First-principles data

Formula  Space group  Method  Result
CaNi$_4$Zn  P$\bar{6}$m2, No. 187  r2SCAN meta-GGA  site moments (Ca) -0.03 μB
SrEuCmNbO$_6$  P$\bar{1}$, No. 2  r2SCAN meta-GGA  site moments (Eu) 6.64 μB